Formula & Case & Theory & Remark & Result \\
\hline
NiAl(110) surface carrying 9.7 F atoms per nm² on its terrace & etch step *AlF2 + *F → AlF3(g) (the Al is an adatom, and takes F from the terrace), 0.92 nm^2 surface supercell & r²SCAN+rVV10 & other bonds change too & Bader charge on the reacting Ni atom in the transition state -1.18 e; Bader charge on the reacting F atom in the transition state -0.89 e \\
NiSi(010) (bare, space group Pnma, shortest axis b) & reaction SiMe3(NMe2) → C5H14NSi* + H* (by C-H scission; SiMe3(NMe2) = (dimethylamino)trimethylsilane), simulation cell cross-section 1.13 nm² & r²SCAN+rVV10 & the slab has a lower form & Bader charge on the reacting Ni atom in the transition state -0.24 e; Bader charge on the reacting Si atom in the transition state 0.71 e; Bader charge on the reacting C atom in the transition state -1.03 e; Bader charge on the reacting H atom in the transition state -0.03 e \\